Computed values

cesium rubidium magnesium fluoride Cs2RbMgF6 in Fm-3m, #225
functional: DFT-r2SCAN
largest magnetic moment from the spin density integrated over an atomic sphere: 0.16 μ_B
energy by which the best altermagnetic configuration is favored over the best non-altermagnetic one: -5.1 meV per magnetic atom

LiAuCm4O8 in Cmmm, #65
functional: DFT-r2SCAN
largest magnetic moment from the spin density integrated over an atomic sphere: 6.37 μ_B

calcium iron nitride CaFe3N3 in P2_1/m, #11
functional: DFT-r2SCAN
largest magnetic moment from the spin density integrated over an atomic sphere: 2.86 μ_B

Cl2F6KOs in Pmmn, #59
functional: r2SCAN+rVV10
largest magnetic moment from the spin density integrated over an atomic sphere: 1.39 μ_B

lithium niobium vanadium sulfide Li2NbVS4 in P-6m2, #187
functional: DFT-r2SCAN
largest magnetic moment from the spin density integrated over an atomic sphere: 1.29 μ_B

La2MnIr4Si3 in P-4m2
functional: DFT-r2SCAN
largest magnetic moment from the spin density integrated over an atomic sphere: 3.53 μ_B

copper cadmium palladium oxide CuCdPdO4 in Imma, #74
functional: r2SCAN+U
largest magnetic moment from the spin density integrated over an atomic sphere: 0.68 μ_B
energy by which the best altermagnetic configuration is favored over the best non-altermagnetic one: -10 meV per magnetic atom

Ti-Rh-Pd compound Ti6RhPd in Cmmm, #65
functional: DFT-r2SCAN
largest magnetic moment from the spin density integrated over an atomic sphere: 1.17 μ_B

EuRh3C in Pm-3m
functional: DFT-r2SCAN
largest magnetic moment from the spin density integrated over an atomic sphere: 6.47 μ_B

C3N6Pu2 in C2/m, #12
functional: DFT-r2SCAN
largest magnetic moment from the spin density integrated over an atomic sphere: 4.47 μ_B

Zr-Fe-In compound ZrFeIn5 in P4/mmm, #123
functional: DFT-r2SCAN
largest magnetic moment from the spin density integrated over an atomic sphere: 2.43 μ_B

CaIrO6Si in P-31c, #163
functional: DFT-r2SCAN
largest magnetic moment from the spin density integrated over an atomic sphere: 1.07 μ_B

AlCr2O7Sr2Y in Ima2, #46
functional: r2SCAN+U
largest magnetic moment from the spin density integrated over an atomic sphere: 2.76 μ_B
mean spin splitting ⟨ΔE_s⟩ of the filled bands (topmost 1 eV): 0.010 eV
average spin splitting in the lowest 1 eV of unoccupied states: 0.018 eV
energy by which the best altermagnetic configuration is favored over the best non-altermagnetic one: -0.2 meV per magnetic atom

Li2O8SbV3 in R-3m, #166
functional: r2SCAN+U
largest magnetic moment from the spin density integrated over an atomic sphere: 1.52 μ_B
energy by which the best altermagnetic configuration is favored over the best non-altermagnetic one: -34 meV per magnetic atom

FeNiAs in Pm
functional: DFT-r2SCAN
largest magnetic moment from the spin density integrated over an atomic sphere: 2.89 μ_B

NiRuRhPt in I-4m2
functional: DFT-r2SCAN
largest magnetic moment from the spin density integrated over an atomic sphere: 0.48 μ_B